DFT results

| Crystal | Symmetry | Theory | Remark | Result |
|---|---|---|---|---|
| gallium antimonate | Cmmm | r2SCAN, quasi-harmonic to first order | - | α_V/3 at 300 K (r2SCAN) 5.3 ppm/°C; r2SCAN average linear TEC in the range 300–1000 K 6.8 ppm/°C; r2SCAN Grüneisen parameter γ at 300 K 1.10; (∂P/∂T)_V at 300 K (r2SCAN) 3.05 MPa/K |
| Hf₂TiN₃ | I4/mmm | r2SCAN+DMFT at 600 K with no U on the anions, paramagnetic | - | first plasmon energy from dynamical mean-field theory, for the best-conducting or mean polarisation 3.27 eV |
| CdBe2Te3 | Cmc21 | HSE06 | - | calculated band gap E_g 2.69 eV |
| (101̄1)-oriented HfTiN₂ surface | P6₃/mmc | r2SCAN | - | surface formation energy 2.16 J m-2 |
| KIn₃S₅ | R32 | r2SCAN+rVV10 | - | volume per atom 27.4 Å^3/atom |
| (110)-oriented ZnMn₄N₅ surface | I4/m | r2SCAN | - | vacuum work function 4.03 eV |
| Ba₂GeTe | Cmcm | r2SCAN+rVV10 | - | incompressibility 30 GPa |
| DyMg3Ni8 | R3m | r2SCAN | 4f levels left out | calculated band gap E_g 0.00 eV |